Calculated properties

gaseous LuMe2, name: dimethyllutetium | ωB97X-D3(BJ) | center-to-ligand Lu-C separation: 2.278 Å | ∠C–Lu–C: 114 degrees